Calculated properties

When a single W adatom on Ga-substituted Mo(110) (Ga in 1/4 of the top layer) is calculated with r2SCAN+rVV10 (remark: the added element's arrangement is assumed), the distance to the nearest Mo atom (at the easiest hop's saddle) is 2.25 Å, the height above the clean surface's outermost atom (at the easiest hop's saddle) is 1.54 Å, the Bader charge (at the easiest hop's saddle) is -0.13 e and the magnitude of its Hirshfeld spin moment (at the easiest hop's saddle) is 0.27 μB.